Calculated properties

MoPAs in Cmc21, (010) surface, 5.7 Å film / r2SCAN / WF 4.93 eV
Au4Ag5 in I4/mmm, (110) surface, 6.1 Å film / r2SCAN (remark: doubtful: the k-mesh, or the interpolation on it, may be too coarse) / WF 4.63 eV
Pd5Al2(001) surface in No. 15, 7.1-Å-thick slab / HSE06 / WF 4.47 eV
AuO in P21/c, (110) surface, 14.0 Å film / r2SCAN (remark: doubtful) / WF 6.41 eV
MgLaNi2As2 in P-3m1, (11-20) surface, 8.2 Å film / HSE06 / WF 3.82 eV
InPd4Sb3(100) surface in No. 44, 8.1-Å-thick slab / PBEsol / WF 4.61 eV
BaSrF2 in R-3m, (11-20) surface, 4.4 Å film / PBEsol / WF 2.13 eV
Mn4CuO8(100) surface in No. 12, 3.8-Å-thick slab / r2SCAN / WF 5.69 eV
TaRuCo2(100) surface in No. 139, 5.5-Å-thick slab / LDA / WF 4.44 eV
CaZnGe(10-10) surface in No. 189, 17.9-Å-thick slab / BEEF-vdW / WF 3.04 eV
Ti2Ni2CuAl5 in P4/mbm, (100) surface, 13.0 Å film / PBEsol / WF 4.40 eV
MnPdAl2(110) surface in No. 123, 6.0-Å-thick slab / PBEsol / WF 4.78 eV
Hf4ZrC5(110) surface in No. 139, 9.2-Å-thick slab / HSE06 / WF 4.12 eV
Ir3Si in I4/mcm, (101) surface, 4.4 Å film / r2SCAN+SOC / WF 5.12 eV
TiCoAgAl(110) surface in No. 99, 16.1-Å-thick slab / SOGGA / WF 4.21 eV
BaPd2Ga(11-20) surface in No. 166, 4.4-Å-thick slab / r2SCAN+SOC / WF 3.55 eV